Simulation summary

Q: What does DFT-HSE06 give for Se-site C in ordered Mg$_{0.25}$Zn$_{0.75}$Se (P$\bar{4}$3m, cubic) (alloy with an ordered atomic arrangement) (remark: a further charge may be stable)?
A: The lowest stable charge is -2 e.

Task: estimate the transition-state theory on RPBE with r2SCAN+rVV10's prefactor result for an isolated S adatom on the bare TaC(100) surface (remark: the same calculation in r2SCAN+rVV10 missed its lab check on barriers).
Answer: rate per path of hopping in the easiest direction (25 °C) 5300 s⁻¹, rate per path of hopping in the easiest direction (100 °C) 300000 s⁻¹, rate per path of hopping in the easiest direction (250 °C) 3.1e+07 s⁻¹ and rate per path of hopping in the easiest direction (400 °C) 4.1e+08 s⁻¹

Task: estimate the RPBE//rev-vdW-DF2 result for SiF$_2$(CH$_3$)$_2$(ads) → SiF$_2$CH$_3$(ads) + CH$_3$(ads) on Pt(111).
Answer: energy of the transition state relative to the gas-phase reactant 1.90 eV

Task: estimate the DFT-HSE06 result for a complex of Hf-site Al and interstitial Cu in monoclinic HfO$_2$ (P2$_1$/c, monoclinic) (charge -1, spin 1/2, about C1 symmetry, nucleus: Cu with 2 O at 1.92 to 1.95 Å, 1 Al at 2.53 Å and 3 Hf at 2.60 to 2.84 Å, part of the defect and with the most spin) (remark: transition-metal guests' couplings missed their lab check; this charge is never the stable one).
Answer: isotropic ⁶³Cu hyperfine coupling a 1794 MHz and axial ⁶³Cu hyperfine coupling b (A∥ = a + 2b) 51.4 MHz

Task: estimate the optB88-vdW//rev-vdW-DF2 result for N$_2$O* → N$_2$* + O* on acac-precovered Mo(110) (2.3 acac/nm²) (1.75 nm² cell, acac: acetylacetonate) (remark: the same calculation in rev-vdW-DF2 missed its lab check on clean surfaces' barriers; the layer rearranges into a higher form than its reference, and a lower one may exist; an adsorbed state may be short-lived; it may split as it lands; the layer has a lower arrangement that the search missed).
Answer: activation barrier from the adsorbed reactant 0.00 eV

Q: What does HISS give for an As dangling bond (backed by one As, one Ga and one In) near the interface of Al2O3 on As-terminated In0.5Ga0.5As(001) (1.3 Å into the In0.5Ga0.5As from interface 1, the upper As-terminated (001) face of In0.5Ga0.5As against Al2O3, total charge 0, reaction: As-H + NH3 → As-NH2 + H2) (remark: one path at one site in one model; may include a change elsewhere in the stack; not checked against measurements)?
A: The energy of the initial state relative to the neutral passivated site alone and NH3 in the gas is -0.60 eV, the energy of the transition state relative to the neutral passivated site alone and NH3 in the gas is 1.84 eV and the energy of the final state relative to the neutral passivated site alone and NH3 in the gas is 0.69 eV.

Q: What does r2SCAN+rVV10 give for (Mg, W)-codoped t-Hf$_{0.5}$Zr$_{0.5}$O$_2$ (P42/nmc) with dopants on 6.25% and 6.25% of cation sites, respectively (stress-free, Hf$_{14}$Zr$_{14}$Mg$_2$W$_2$O$_{64}$ SQS supercell, one configuration) (remark: not checked against measurements; the tetragonal cell is distorted, and is tetragonal only on average)?
A: The shortest edge of the pseudocubic cell is 5.055 Å, the middle edge of the pseudocubic cell is 5.064 Å and the longest edge of the pseudocubic cell is 5.240 Å.

Q: What does DFT-HSE06 give for Ge-site Au in argutite (GeO$_2$) (most stable configuration of each charge state) (remark: not checked against measurements)?
A: The change in formation energy at a hydrostatic volume change of -1.5% (charge +1, Fermi level at the valence band top) is 129 meV, the change in formation energy at a hydrostatic volume change of +1.5% (charge +1, Fermi level at the valence band top) is -125 meV, the change in formation energy at -2% biaxial strain in the (001) plane (charge +1, Fermi level at the valence band top) is 140 meV, the change in formation energy at +2% biaxial strain in the (001) plane (charge +1, Fermi level at the valence band top) is -114 meV, the change in formation energy at -1% strain under uniaxial stress along [100] (charge +1, Fermi level at the valence band top) is 8 meV and the change in formation energy at +1% strain under uniaxial stress along [100] (charge +1, Fermi level at the valence band top) is -26 meV.

Q: What does DFT-PBEsol give for Rh$_2$Si (Pnma, orthorhombic) (Co$_2$Si-type, b < a < c, (010)[100] shear, all other stress components relaxed)?
A: The true shear stress (at 14% shear strain) is 13.5 GPa, the true shear stress (at 14.9% shear strain) is 13.2 GPa, the true shear stress (at 15.8% shear strain) is 12.9 GPa and the true shear stress (at 17.5% shear strain) is 12.4 GPa.

Task: estimate the rev-vdW-DF2 result for the reaction BHOC(CF3)(CHC(CF3)(O))* → hfac* + BH* on Ir(100) (hfac: hexafluoroacetylacetonate) (remark: this method missed its lab check).
Answer: activation barrier from the adsorbed reactant 0.66 eV

Task: estimate the r2SCAN+rVV10//rev-vdW-DF2 result for the reaction SiHCl3* → SiHCl2* + Cl* on Si-terminated TaSi2(10-12) precovered with 11.8 Si per nm² (1.53 nm² cell) (remark: not checked against measurements).
Answer: reaction energy (each species adsorbed separately) -1.17 eV

Q: What does r2SCAN+rVV10//rev-vdW-DF2 give for the reaction Ru(cymene)(chd)(g) → Ru(s) + cymene(g) + C6H6(g) + H2(g) (chd: 1,3-cyclohexadiene, cymene: p-cymene) (remark: this method missed its lab check, putting depositions too far uphill)?
A: The electronic reaction energy is -0.75 eV, the reaction free energy with each gas at 1 bar (200 °C) is -2.47 eV, the reaction free energy with each gas at 1 bar (300 °C) is -2.78 eV and the reaction free energy with each gas at 1 bar (400 °C) is -3.09 eV.